First-principles data

Calculations on cubic boron arsenide (space group F-43m) (+0.5% isotropic strain within the (001) plane) with DFT-PBE yield a density of 5.058 g cm⁻³, a ⟨dNN⟩ of 2.091 angstrom, a shortest B nearest-neighbour distance of 2.091 angstrom, a longest B–X distance (X = first-shell neighbor) of 2.091 angstrom and a strain along the (001) plane normal of -0.243 %. Experimentally, unstrained BAs (F-43m) has a density of 5.22 g/cm³. With DFT-PBE, we obtain for WCu (space group P4/nmm) a density of 14.27 g cm⁻³, a ⟨dNN⟩ of 2.599 angstrom, a cell parameter a of 3.212 angstrom, a unit-cell edge length c of 5.580 angstrom and an average nearest-neighbor distance at the 14-coordinate W site of 2.855 angstrom. With DFT (r2SCAN), we obtain for Cr3Si-type Nb3Pt (-1% isotropic strain within the (001) plane) a density of 11.56 g cm⁻³, a ⟨dNN⟩ of 2.642 angstrom, a shortest Pt nearest-neighbour distance of 2.861 angstrom, a longest Pt–X distance (X = first-shell neighbor) of 2.896 angstrom and a strain along the (001) plane normal of 0.608 %. In the lab, unstrained Nb3Pt (Pm-3n) shows a density of 11.5 g/cm³. With DFT-PBEsol, we obtain for K2PbZnAs2 (space group P-6m2) a density of 4.493 g cm⁻³, a ⟨dNN⟩ of 2.966 angstrom, a cell parameter a of 4.626 angstrom, a unit-cell edge length c of 9.983 angstrom and an average nearest-neighbor distance at the 3-coordinate Pb site of 2.671 angstrom.